DFT results

## second intermediate in the aqueous cleavage of the Al-O bond of Al(OH)2(H2O)-OSi(OH)3 (a cluster model of a silicate of Al) by F⁻, 3 further explicit waters, etchant at 1 mol/L, a path on which the metal first binds the new group; at this point: with the bond whole and a new group other than water on the metal
B3LYP-D4/C-PCM results
Al-O bond distance (bond to the leaving group): 2.128 Å
d(Al–F) of the new bond: 1.780 Å
angle between the newly bound group and the leaving group at the reaction center: 180 °

## protonolysis reaction AlCl3(g) + CH3OH(g) → Al(CH3O)Cl2(g) + HCl(g)
ωB97X-D3(BJ) results
length of the newly formed Al–O bond in the first product: 1.67 Å
Mayer's bond order for the new aluminum-oxygen bond in the first-listed product: 1.25
q_Al (Hirshfeld, product 1): 0.60 e
H-Cl bond length in the second product (bond formed by the reaction): 1.28 Å
H–Cl Mayer bond order in the second product (new bond): 0.99

## transition state of the gas-phase ligand exchange Rh(C2H4)2(acac) + AlH3 → RhH(C2H4)2 + AlH2(acac), singlet path, step 2 of 2; acac: acetylacetonate
ωB97X-D3(BJ) results
r_Al–O (bond formed during the reaction): 1.76 Å
Mayer bond order of the Al–O bond formed in the reaction: 0.94

## reactant complex of the gas-phase ligand exchange Al(CH3CH(CH3)O)(CH3)2 + AlCl3 → Al(CH3)2Cl + Al(CH3CH(CH3)O)Cl2, spin-zero state
ωB97X-D3(BJ) results
distance between the Al and O atoms whose bond is broken in the reaction: 1.68 Å
aluminum-oxygen bond order from Mayer analysis for the bond that the reaction breaks: 1.22
distance between the Al and Cl atoms whose bond is broken in the reaction: 2.24 Å
aluminum-chlorine bond order from Mayer analysis for the bond that the reaction breaks: 0.73
r_Al–Cl (bond formed during the reaction): 2.30 Å
Mayer bond order of the Al–Cl bond formed in the reaction: 0.60

## gaseous Al(OMe), name: methoxoaluminium
ωB97X-D3(BJ) results
Al-O internuclear distance: 1.676 Å

## second transition state in the aqueous cleavage of the Al-O bond of Al(OH)2(H2O)-OSi(OH)3 (a cluster model of a silicate of Al) by NH3, 3 further explicit waters, etchant at 1 mol/L, a path on which the metal first binds the new group; at this point: 2 H transfers
B3LYP-D4/C-PCM results
Al-O bond distance (bond to the leaving group): 1.935 Å
magnitude of the imaginary frequency ν‡: 334 cm-1

## protonolysis reaction AlF3(g) + HCOOH(g) → Al(HCOO)F2(g) + HF(g)
ωB97X-D3(BJ) results
length of the newly formed Al–O bond in the first product: 1.89 Å
Mayer's bond order for the new aluminum-oxygen bond in the first-listed product: 1.31
q_Al (Hirshfeld, product 1): 0.70 e
H-F bond length in the second product (bond formed by the reaction): 0.93 Å
H–F Mayer bond order in the second product (new bond): 0.97

## gaseous Al(acac)2⁺, singlet, cation of: bis(acetylacetonato)aluminium
ωB97X-D3(BJ) results
distance between the central Al atom and a coordinating O atom: 1.759 Å
minimum bond angle θ(O–Al–O): 100 °
largest O–Al–O bond angle: 114 °

## the transition state of the gas-phase reaction Al(CH3CH(CH3)O)(CH3)2 + HOSiH2OSiH2OH → Al(OSiH2OSiH2OH)(CH3CH(CH3)O)(CH3) + CH4, singlet path, step 1 of 2; path: direct proton transfer from the second OH; second reactant: a molecular model of a pair of neighbouring silanols; surface modeled: silica
ωB97X-D3(BJ) results
r_Al–O (bond formed during the reaction): 3.25 Å
Mayer bond order of the Al–O bond formed in the reaction: 0.08
r_H–C (bond formed during the reaction): 1.51 Å
Mayer bond order of the H–C bond formed in the reaction: 0.37
r_H–O (bond formed during the reaction): 3.28 Å
Mayer bond order of the H–O bond formed in the reaction: 0.00

## the first intermediate in the aqueous cleavage of the Al-O bond of Al(OH)2(H2O)-OAl(OH)2(H2O) (a cluster model of Al2O3) by oxalic acid, 3 further explicit waters, etchant at 1 mol/L, a path on which the metal first binds the new group; at this point: with the bond whole and a new group other than water on the metal
B3LYP-D4/C-PCM results
Al-O bond distance (bond to the leaving group): 1.861 Å

## product complex of the gas-phase ligand exchange Ni(acac)2 + AlCl3 → Ni(acac)Cl + Al(acac)Cl2, triplet; acac: acetylacetonate
ωB97X-D3(BJ) results
r_Al–O (bond formed during the reaction): 1.81 Å
Mayer bond order of the Al–O bond formed in the reaction: 1.53

## TS1 (Al(OH)2(H2O)-OAl(OH)2(H2O) + HCl, Al–O cleavage, Al2O3 cluster model, aq.), 3 further explicit waters, etchant at 1 mol/L, its parts already together, a path on which the metal first binds the new group; at this point: Al-Cl forms
B3LYP-D4/C-PCM results
Al-O bond distance (bond to the leaving group): 1.814 Å
magnitude of the imaginary frequency ν‡: 61 cm-1
r(Al–Cl, forming): 3.003 Å
angle between the forming bond and the leaving-group bond: 72 °

## gaseous Al(OMe)2, name: dimethoxoaluminium
ωB97X-D3(BJ) results
distance between the central Al atom and a coordinating O atom: 1.695 Å
θ_O-Al-O: 118 °

## gas-phase reaction Al(CH3)3 + B(OH)(OSiH3)2 → Al(OB(OSiH3)2)(CH3)2 + CH4, second reactant: a molecular model of boron's hydroxyl; surface modeled: silica
ωB97X-D3(BJ) results
remark: the new group bends back onto the metal, which a surface may not allow
length of the newly formed Al–O bond in the first product: 1.73 Å
Mayer's bond order for the new aluminum-oxygen bond in the first-listed product: 1.00
q_Al (Hirshfeld, product 1): 0.57 e

## third saddle point along the reaction coordinate for Al–O cleavage by HF2⁻ in water (Al2O3 modeled as an AlF2(H2O)-OAl(OH)2(H2O) cluster), 3 further explicit waters, etchant at 1 mol/L, a path on which the metal first binds the new group; at this point: Al-O breaks
B3LYP-D4/C-PCM results
Al-O bond distance (bond to the leaving group): 2.925 Å
magnitude of the imaginary frequency ν‡: 66 cm-1

## the second intermediate in the aqueous cleavage of the Al-O bond of Al(OH)2(H2O)-OSi(OH)3 (a cluster model of a silicate of Al) by HF, 3 further explicit waters, etchant at 1 mol/L, a path on which the metal first binds the new group; at this point: with the bond whole and a new group other than water on the metal
B3LYP-D4/C-PCM results
Al-O bond distance (bond to the leaving group): 1.969 Å
d(Al–F) of the new bond: 1.718 Å
angle between the newly bound group and the leaving group at the reaction center: 91 °

## reactant complex of the gas-phase ligand exchange Ir(acac)(CO)2 + Al(CH3)2Cl → IrCl(CO)2 + Al(acac)(CH3)2, singlet; acac: acetylacetonate
ωB97X-D3(BJ) results
r_Al–O (bond formed during the reaction): 1.97 Å
Mayer bond order of the Al–O bond formed in the reaction: 0.45

## transition state in the aqueous cleavage of the Al-O bond of [Al(H2O)5-OH2]³⁺ by water, 3 further explicit waters, in pure water, water exchange; at this point: Al-O breaks
B3LYP-D4/C-PCM results
remark: continuum solvation is poor at so high a charge
Al-O bond distance (bond to the leaving group): 2.899 Å
magnitude of the imaginary frequency ν‡: 95 cm-1

## third intermediate in the aqueous cleavage of the Al-O bond of Al(OH)2(H2O)-OSi(OH)3 (a cluster model of a silicate of Al) by H3PO4, 3 further explicit waters, etchant at 1 mol/L, a path on which the metal first binds the new group; at this point: with the bond whole and a new group other than water on the metal
B3LYP-D4/C-PCM results
Al-O bond distance (bond to the leaving group): 2.023 Å

## transition state of the gas-phase ligand exchange Ir(acac)(CO)2 + Al(CH3)3 → Ir(CH3)(CO)2 + Al(acac)(CH3)2, singlet path; acac: acetylacetonate
ωB97X-D3(BJ) results
length of the developing aluminum–oxygen bond: 1.90 Å
MBO of the forming Al–O bond: 0.50

## an intermediate of the gas-phase reaction Al(CH3CH(CH3)O)(CH3)2 + Si(OCH3)(OSiH3)3 → Al(CH3O)(CH3)2 + Si(OSiH3)3(OCH(CH3)2), singlet, with both the old and the new bonds; second reactant: a molecular model of a methoxy group; surface modeled: silica
ωB97X-D3(BJ) results
distance between the Al and O atoms whose bond is broken in the reaction: 1.88 Å
aluminum-oxygen bond order from Mayer analysis for the bond that the reaction breaks: 0.55
distance between the Si and O atoms whose bond is broken in the reaction: 1.91 Å
silicon-oxygen bond order from Mayer analysis for the bond that the reaction breaks: 0.63
r_Al–O (bond formed during the reaction): 1.83 Å
Mayer bond order of the Al–O bond formed in the reaction: 0.66

## the gas-phase protolysis Al(CH3)2Cl + HCOOH → Al(HCOO)(CH3)Cl + CH4
ωB97X-D3(BJ) results
length of the newly formed Al–O bond in the first product: 1.92 Å
Mayer's bond order for the new aluminum-oxygen bond in the first-listed product: 1.25
q_Al (Hirshfeld, product 1): 0.54 e
H-C bond length in the second product (bond formed by the reaction): 1.10 Å
H–C Mayer bond order in the second product (new bond): 1.00

## gas-phase reaction Al(CH3CH(CH3)O)(CH3)2 + SiCl(OSiH3)3 → Al(CH3)2Cl + Si(OSiH3)3(OCH(CH3)2), second reactant: a molecular model of a chloride; surface modeled: silica
ωB97X-D3(BJ) results
reacting Al-O bond length in reactant 1: 1.70 Å
MBO of the reacting Al–O bond in reactant 1: 1.14
Hirshfeld stockholder charge of the first reactant's aluminum atom: 0.61 e
Si–Cl bond length (reacting bond, second reactant): 2.06 Å
Mayer bond order in reactant 2 of the Si–Cl bond involved in the reaction: 1.12
Hirshfeld stockholder charge on the Si atom where the second reactant reacts: 0.57 e